Simulation summary

PET-OMat-S (machine-learned potential) run on trigonal NaGeBiTe3 (P3m1), uniaxial [0001] strain of +2% finished: mean atomic volume = 32.1 Å3/atom
rVV10 run on triclinic C10ZnMn2O10 (P-1) finished: mean atomic volume = 14.7 Å3/atom
PBEsol run on trigonal AuCu2InSn4 (P-3m1) finished: elastic stiffness coefficient c33 = 111.3 GPa, elastic stiffness coefficient c44 = 24.04 GPa, Poisson's ratio (Hill) = 0.370, polycrystalline P-wave velocity = 3.431 km/s, polycrystalline transverse sound velocity = 1.560 km/s, elastic Debye temperature θD = 187.9 K
LDA run on rhombohedral Ag2HfTeO6 (R3) (remark: doubtful: it includes the strain energy of another functional's geometry) finished: E_f = -1.65 eV per atom
PBEsol run on trigonal Rh4NiCu5 (P3m1), keeping the Co4NiCu5 lattice finished: ⟨dNN⟩ = 2.437 angstrom, average Rh-site bond length (12 nearest neighbors) = 2.511 angstrom
PET-OMat-S (machine-learned potential) run on tetragonal HfRh (P4/mmm), keeping the TaRh lattice finished: bulk modulus = 240 GPa
PBEsol+D3 run on triclinic Au3Cu3P2S8 (P1) (remark: doubtful: it includes the strain energy of another functional's geometry) finished: E_f = -0.17 eV per atom
PBEsol run on trigonal Pb2CdBeS4 (P3m1), keeping the Pb2CdBeSe4 lattice finished: electron effective mass = 0.93 m_0
PBEsol run on trigonal RbCrTeO6 (P312), 10 GPa finished: mean atomic volume = 13.1 Å3/atom
HSE06 run on trigonal SiGeC2 (P3m1), 4 GPa finished: mean atomic volume = 10.8 Å3/atom
r²SCAN run on hexagonal LaPd2Ga (P63/mmc) finished: density of states within about 0.2 eV of the Fermi energy = 0.503 states/eV per atom
evGW0@r²SCAN run on C10H10O4Te2 (P-1) finished: theoretical band gap Eg = 4.92 eV
r²SCAN run on rhombohedral Co5PdNi2 (R3m) finished: unit cell dimension a = 2.531 angstrom, lattice parameter c = 49.16 angstrom, mass per unit volume = 9.470 g/cm³, ⟨dNN⟩ = 2.473 angstrom
r²SCAN run on orthorhombic RhIn2 (Fmmm) finished: E_f = -0.41 eV per atom
PBEsol run on hexagonal MnFeGe, uniaxial [1-100] strain of +3% finished: theoretical band gap Eg = 0.00 eV
MS1 run on hexagonal Zr3In (P63/mmc), keeping the Ti3In lattice finished: 589 nm reflectivity = 61.31 %, RI at 589 nm = 3.104, optical constant k at λ = 589 nm = 3.905, RI at 193 nm = 1.538, optical constant k at λ = 193 nm = 1.960
rSCAN run on tetragonal HfTe (P4/nmm), ε_biax = +1.2% in the (001) plane finished: density of states within about 0.2 eV of the Fermi energy = 0.556 states/eV per atom, average vF = 3.286 10⁵ m/s
PBEsol run on orthorhombic HgZn4S3Se2 (Imm2) finished: lowest zone-center optical phonon frequency (negative if imaginary) = 27.82 cm^-1
evGW0@PBEsol run on triclinic PSnF7 (P-1) finished: theoretical band gap Eg = 8.20 eV
PET-OMat-S (machine-learned potential) run on tetragonal Zr2PtIr3Si4 (P-4m2), keeping the Zr2PtNi3Si4 lattice finished: bulk modulus = 330 GPa
PBEsol+U+SOC run on trigonal Pr2O2S (P-3m1) finished: density of states within about 0.2 eV of the Fermi energy = 1.681 states/eV per atom, largest atomic spin magnetic moment = 1.858 μ_B, max. abs. orbital moment on a single atom = 1.428 μ_B
optPBE-vdW run on monoclinic IrGe (C2/m) finished: density of states within about 0.2 eV of the Fermi energy = 0.361 states/eV per atom
MS0 run on tetragonal ZrS (P4/nmm) finished: E_f = -1.54 eV per atom
rev-vdW-DF2 run on orthorhombic CuBi (Pmma), ε_biax = -1% in the (001) plane (remark: doubtful) finished: density of states within about 0.2 eV of the Fermi energy = 0.341 states/eV per atom
rev-vdW-DF2 run on GeAsS3 (C2/m) (remark: doubtful) finished: electron effective mass = 0.28 m_0
EAM (force field) run on Au2Pb (Fd-3m) (remark: without LO-TO splitting) finished: top zone-centre optical mode = 128 cm^-1
HSEsol+SOC run on orthorhombic Ba3N (Cmme) finished: mean atomic volume = 41.9 Å3/atom
PBEsol run on TaIr5 (C2/m), on the lattice of TaPt5 finished: elastic Debye temperature θD = 384.7 K
r²SCAN+rVV10 run on orthorhombic CdGeMg2O4 (Pmm2) finished: median of the energy distribution of optical transitions = 4.801 eV
r²SCAN+SOC run on orthorhombic HfZr2TiN4 (Pmm2) finished: density of states within about 0.4 eV of the Fermi energy = 0.354 states/eV per atom
HISS run on triclinic C20H18F2N2O4 (P-1) finished: theoretical minimum direct band gap = 2.527 eV
PBEsol run on Co4Ni5In (P4/mmm) finished: theoretical band gap Eg = 0.00 eV